DFT results

| Formula | System | Method | Remark | A_iso(¹⁷⁷Hf) [MHz] | ¹⁷⁷Hf dipolar HFC A_dip (A∥ = A_iso + 2A_dip) [MHz] |
|---|---|---|---|---|---|
| baddeleyite-type hafnium oxide | Ti incorporated on the Hf sublattice neighboring an interstitial H atom, charge 0, spin 1/2, about C1 symmetry, nucleus: Hf with 7 O at 2.04 to 2.24 Å, 3.51 Å from the atom with the most spin | DD-PBE0 on HSE06 geometries | hardly checked against measurements for such a metal; the isotropic part lacks core polarization | 5.62 | 0.21 |